DFT results

zinc-blende CdTe in F-43m, cubic, phosphorus-phosphorus pair (PTe–PTe), charge +1, C2v symmetry, local vibrational mode: the 3rd highest of 5, shared by the defect's P and P; r²SCAN; vibration angle from a ⟨110⟩ direction for the other defect P atom: 0 °
β-Si₃N₄(0001) surface terminated with 6.0 NH₂ and 6.0 NH per nm², band of the antisymmetric N-H stretch of NH2 bonded to Si (one mode per cell) at the reacting site after the step N-HfCl(NH2)2* + NH3 → N-Hf(NH2)3* + HCl (earlier: HfCl4 binds at N-H and loses Cl as HCl, then NH3 replaces the grafted group's Cl with NH2, releasing HCl (twice)), slab model with a cell area of 1.5 nm²; rev-vdW-DF2 (remark: the product may have lower forms); average bond length for the stretching mode: 1.023 Å